Simulation summary

Within HSE06, SrPdF6 (R-3) is found to have a high-frequency dielectric constant of 2.43, a refractive index of 1.56, a birefringence δ of 0.021, an electronic zero-frequency reflectivity R(0) of 0.048 and an electronic dipole polarizability of 9.38 Å³ per formula unit. Within r2SCAN+U and HSE06, Cu2CoF6 (C2/m) is found to have a high-frequency dielectric constant of 2.43, an ionic dielectric constant ε_ion of 5.51, a refractive index of 1.56, a birefringence δ of 0.111, an electronic zero-frequency reflectivity R(0) of 0.048 and an electronic dipole polarizability of 8.38 Å³ per formula unit.